When an m-ZrO2 (-101) slab in vacuum (P21/c, 8 cation layers) (1 O per face in a 35 Å² surface unit cell, each replaced with 2 Cl) is calculated with r2SCAN+rVV10 (remark: not checked against measurements), the d_1,2 (cation layers numbered from the surface, mean of both surfaces) is 1.881 Å, the d_2,3 (cation layers numbered from the surface, mean of both surfaces) is 2.064 Å, the d_3,4 (cation layers numbered from the surface, mean of both surfaces) is 1.987 Å and the d_4,5 (cation layers numbered from the surface, mean of both surfaces) is 1.992 Å. When an m-HfO2 (010) slab in vacuum (P21/c, 6 cation layers) (biaxially strained by -1.5%, no adsorbates) is calculated with r2SCAN+rVV10 (remark: not checked against measurements), the d_1,2 (cation layers numbered from the surface, mean of both surfaces) is 2.413 Å, the d_2,3 (cation layers numbered from the surface, mean of both surfaces) is 2.672 Å and the d_3,4 (cation layers numbered from the surface, mean of both surfaces) is 2.602 Å. We ran r2SCAN+rVV10 on a free-standing (101) slab of nonpolar orthorhombic (Pbcn) Hf0.5Zr0.5O2 with 8 cation layers (indices defined for lattice constants 4.9, 5.7, 5.2 Å, hafnium and zirconium occupying alternate planes, nothing adsorbed) (remark: not checked against measurements; it may have no barrier to the lower form; only metastable) and found that its cation layer 1–2 spacing (numbering from the higher-E_vac side) is 1.194 Å, its cation layer 2–3 spacing (numbering from the higher-E_vac side) is 2.136 Å, its cation layer 3–4 spacing (numbering from the higher-E_vac side) is 1.598 Å, its cation layer 4–5 spacing (numbering from the higher-E_vac side) is 1.941 Å, its cation layer 5–6 spacing (numbering from the higher-E_vac side) is 1.629 Å and its cation layer 6–7 spacing (numbering from the higher-E_vac side) is 2.156 Å. We ran r2SCAN+rVV10 on the 10-cation-layer rutile (P42/mnm) TiO2(001) slab in vacuum (biaxially strained by +2%, no adsorbates) (remark: not checked against measurements) and found that its cation layer 1–2 spacing (numbering from the higher-E_vac side) is 0.805 Å, its cation layer 2–3 spacing (numbering from the higher-E_vac side) is 2.039 Å, its cation layer 3–4 spacing (numbering from the higher-E_vac side) is 1.032 Å, its cation layer 4–5 spacing (numbering from the higher-E_vac side) is 1.873 Å, its cation layer 5–6 spacing (numbering from the higher-E_vac side) is 1.090 Å and its cation layer 6–7 spacing (numbering from the higher-E_vac side) is 1.874 Å.